Computed values

Compound & Space group & System & Functional & Remark & Result \\
\hline
NiAlNO & P4/nmm & (100) surface, 5.3 Å film & HSE06 hybrid DFT & - & ionization potential (IP) 4.74 eV \\
orthorhombic N3 Sc1 Y2 & Cmc2₁, #36 & neutral hydrogen interstitial defect, 36-atom supercell, elemental reference states & r2SCAN meta-GGA & - & formation enthalpy 1.07 eV \\
monoclinic In5 Pt1 & C2/m, #12 & tin substitutional on indium (site 3 of 4), on 1 of 20 sublattice sites & vdW-DF-C09 & - & D(E) averaged from about 0.4 eV below to about 0.4 eV above EF 0.285 states/eV per atom \\
rhombohedral Pd1 Rh1 Se3 & R3̄, #148 & scandium substitutional on rhodium, on 1 of 6 sublattice sites & PBEsol+DMFT & - & largest screened d-shell local moment in the paramagnetic phase 0.108 μB; largest instantaneous d-shell moment m_inst 1.233 μB \\
orthorhombic Ga6 Hf1 V6 & Immm, #71 & neutral gallium on the vanadium site (site 1 of 2), simulation box of 26 atoms & r2SCAN meta-GGA & - & mean outward relaxation of the nearest neighbours around the defect 0.062 angstrom; maximum atomic displacement in the host lattice 0.161 angstrom \\
trigonal Hf2 S10 Ti1 V2 & P3̄m1, #164 & neutral sulfur vacancy defect (site 2 of 5), 45-atom supercell, elemental reference states & PET-OMat-S (machine-learned potential) & doubtful: it includes the strain energy of another functional's geometry & formation enthalpy 1.49 eV \\
tetragonal Cs5 Cu1 O2 Te1 & P4/mmm, #123 & neutral copper vacancy defect, simulation box of 36 atoms & r2SCAN meta-GGA & - & theoretical largest eigenvalue gap in the neighborhood of the Fermi level 0.961 eV; theoretical E_LUMO − E_HOMO 0.000 eV \\
Nb11 Ta1 & - & film, in (001) orientation,, ~15 Å thick, outermost Nb replaced by W & r2SCAN meta-GGA & - & D(E) averaged from about 0.2 eV below to about 0.2 eV above EF 1.346 states/eV per atom \\